Simulation summary

* Ca<sub>4</sub>Mg<sub>3</sub>In<sub>2</sub> in P-3m1, no. 164: r2SCAN meta-GGA lightness (L*) 81, redness (a*) 1, CIE 1976 b* coordinate 0.00, C*<sub>ab</sub> 1
* NiRh<sub>7</sub> in Fm-3m, no. 225: r2SCAN meta-GGA lightness (L*) 92, redness (a*) 0.00, CIE 1976 b* coordinate 3, C*<sub>ab</sub> 3
* YIr<sub>2</sub>Al<sub>10</sub> in Cmcm, no. 63: r2SCAN meta-GGA lightness (L*) 81, redness (a*) -1, CIE 1976 b* coordinate 0.00, C*<sub>ab</sub> 1
* TiFeCo6 in P4/mmm: r2SCAN meta-GGA lightness (L*) 83, redness (a*) -1, CIE 1976 b* coordinate 3, C*<sub>ab</sub> 4
* Ca<sub>3</sub>Rh<sub>2</sub>Pd<sub>2</sub>As<sub>4</sub> in P-3m1, no. 164: r2SCAN meta-GGA lightness (L*) 74, redness (a*) -2, CIE 1976 b* coordinate 2, C*<sub>ab</sub> 3
* LaCu9Si4 in I4/mcm: r2SCAN meta-GGA lightness (L*) 81, redness (a*) 0.00, CIE 1976 b* coordinate 2, C*<sub>ab</sub> 3
* Sr<sub>3</sub>Pd<sub>2</sub>Ag<sub>7</sub> in R-3m, no. 166: r2SCAN meta-GGA lightness (L*) 79, redness (a*) 8, CIE 1976 b* coordinate 5, C*<sub>ab</sub> 10
* BaPdPtGa<sub>3</sub> in Cmcm, no. 63: r2SCAN meta-GGA lightness (L*) 79, redness (a*) -4, CIE 1976 b* coordinate 0.00, C*<sub>ab</sub> 4